Task: estimate the r2SCAN+rVV10 result for ZrSeF₂ (P1̄).
Answer: formation energy -3.1 eV per atom